First-principles data

1. tetragonal RhCu$_{2}$Zn$_{3}$ intermetallic (P4/mmm, tetragonal): HSE06 density of states within about 0.2 eV of the Fermi energy 0.223 states/eV per atom
2. tetragonal SrNb$_{2}$Cu$_{2}$ intermetallic (I4/mmm, tetragonal): HISS density of states within about 0.2 eV of the Fermi energy 0.842 states/eV per atom